- Cu<sub>3</sub>GaAl<sub>2</sub>Se<sub>6</sub> (No. 5), electrons: r²SCAN + spin-orbit coupling Seebeck coefficient at 600 K (doping 1e+18 per cm³) -338 μV/K, Seebeck coefficient at 600 K (doping 1e+19 per cm³) -159 μV/K, Seebeck coefficient at 600 K (doping 1e+20 per cm³) -51 μV/K
- RbSbB<sub>2</sub>O<sub>6</sub> (No. 31): r²SCAN largest electrons' part of the Pockels coefficient 0.76 pm/V
- γ-selenium dioxide (No. 26): r²SCAN+rVV10 and r²SCAN largest longitudinal e 1.09 C/m², largest longitudinal d 37.1 pC/N, largest shear d 68.2 pC/N, size of hydrostatic d 23.8 pC/N, largest longitudinal g 426 mV m/N, largest thickness coupling k2 27.9 %
- KCuTe (No. 194): r²SCAN+rVV10 mean on site force constant (K) 32 N/m, mean on site force constant (Cu) 67 N/m, mean on site force constant (Te) 105 N/m
- chalcopyrite CuInS2 (I-42d): r²SCAN mean linear thermal expansion (100 K) 4.1 ppm/K, mean linear thermal expansion (200 K) 7.9 ppm/K, mean linear thermal expansion (300 K) 9.1 ppm/K, mean linear thermal expansion (400 K) 9.6 ppm/K, mean linear thermal expansion (500 K) 9.8 ppm/K, mean linear thermal expansion (700 K) 10.1 ppm/K
- ScWMoO<sub>6</sub> (No. 163): r²SCAN+U rms displacement along one axis at 0 K (Sc) 0.042 Å, rms displacement along one axis at 0 K (W) 0.026 Å, rms displacement along one axis at 0 K (Mo) 0.031 Å, rms displacement along one axis at 0 K (O) 0.053 Å
- ordered Mg<sub>0.75</sub>Cd<sub>0.25</sub>Te (No. 115): r²SCAN+rVV10 and r²SCAN strongest Raman line 53 cm-1, strongest Raman line percent of area 34, strongest Raman line efficiency 46 ×10⁻⁹ per cm per sr, total Raman efficiency 140 ×10⁻⁹ per cm per sr, mean electronic permittivity 5.47
- SrCa<sub>2</sub>(PO<sub>4</sub>)<sub>2</sub> (No. 166), holes: r²SCAN + spin-orbit coupling Seebeck coefficient at 900 K (doping 1e+18 per cm³) 853 μV/K, Seebeck coefficient at 900 K (doping 1e+19 per cm³) 654 μV/K, Seebeck coefficient at 900 K (doping 1e+20 per cm³) 456 μV/K, Seebeck coefficient at 900 K (doping 1e+21 per cm³) 259 μV/K